Simulation summary

Crystal & Symmetry & System & Method & E_f [eV atom⁻¹] \\
\hline
NiFe2F7 & C2 & - & r2SCAN+U & -2.4 \\
Li₄IrGa₂ & I4/mcm, No. 140 & spin polarization neglected & r²SCAN & -0.2 \\
Au2MnIn & Fm-3m & - & GGA-PBE & -0.1 \\
AlSeI & Pmn2₁, No. 31 & - & r2SCAN+rVV10 & -0.9 \\
Ca₂RuH₆ & Fm-3m, No. 225 & - & GGA-PBE & -0.6 \\
Zr₂HgC & P6₃/mmc, No. 194 & - & r²SCAN & -0.7 \\
ScUO₄ & I4₁/amd, No. 141 & - & r²SCAN & -3.6 \\
InTe₂ & P-3m1, No. 164 & - & r2SCAN+rVV10 & -0.2 \\
MnCuAsS & Cmcm, No. 63 & - & r²SCAN & -0.4 \\
Rb₂PbBi₂ & Ibam, No. 72 & spin polarization neglected & r²SCAN & -0.3 \\
Ba₂Mn₃CoAs₄ & Ibam, No. 72 & - & r²SCAN & -0.9 \\